Calculated properties

* clean wz-ZnO(10-10) surface, N atom (in H3N2; bonded to 2 H and N, and to Zn of the surface) of the adsorbed product of the step N2H4 → NHNH2* + H* (N2H4 dissociates at a bond to H), coverage = 0.75/nm2: r2SCAN+rVV10 (remark: the product may have lower forms) interatomic distance between bonded N and H atoms 1.02 Å, N–N bond length 1.47 Å, bond length between adsorbate N and surface Zn 2.05 Å, z coordinate relative to the highest non-hydrogen atom of the slab without adsorbate 1.7 Å
* bare Co(0001), N atom (bonded to H, C and N) of intact adsorbed benzotriazole, coverage 1.19 per nm²: r2SCAN+rVV10 interatomic distance between bonded N and H atoms 1.02 Å, interatomic distance between bonded N and C atoms 1.36 Å, N–N bond length 1.40 Å, z coordinate relative to the highest non-hydrogen atom of the slab without adsorbate 2.5 Å
* bare alpha-Al<sub>2</sub>O<sub>3</sub> (0001), N atom (bonded to 2 H and C, and to Al of the surface) of intact adsorbed MeNH2, coverage = 0.73/nm2: r2SCAN+rVV10 interatomic distance between bonded N and H atoms 1.02 Å, interatomic distance between bonded N and C atoms 1.49 Å, bond length between adsorbate N and surface Al 1.96 Å, z coordinate relative to the highest non-hydrogen atom of the slab without adsorbate 2.3 Å
* α-cristobalite SiO2(101) with 4.9 NH2 per nm², surface N atom (bonded to 2 H and Si, and to Hf of the adsorbate; level with the adsorbate-free surface's top heavy atom) beside intact adsorbed HfCl4, coverage 0.61 per nm²: r2SCAN+rVV10 (remark: one of several forms of this termination; the surface is metastable, as it has a lower form) interatomic distance between bonded N and H atoms 1.02 Å, interatomic distance between bonded N and Si atoms 1.76 Å, substrate–adsorbate bond distance d(N–Hf) 2.34 Å
* Si(100)(2×1) with 0.5 ML OH and 0.5 ML H paired on each dimer, with OH confined to one side of the row, N atom (in C16H41HfN4; bonded to H, 2 C and Hf) of reacted Hf(NEt2)4 (turned into C16H41HfN4 (with H from the slab, on O)), coverage = 0.42/nm2: r2SCAN+rVV10 (remark: the surface is metastable, as it has a lower form; other products may be lower) interatomic distance between bonded N and H atoms 1.02 Å, interatomic distance between bonded N and C atoms 1.49 Å, interatomic distance between bonded N and Hf atoms 2.43 Å, z coordinate relative to the highest non-hydrogen atom of the slab without adsorbate 1.7 Å